When K2RbTlCd2Si2S8 [No. 16] is calculated with PBEsol (remark: doubtful: the cell and its end members may not have kept one structure), the mixing energy relative to KTlCdSiS4 and KRbCdSiS4 in the I222 structure is 1.458 meV/atom.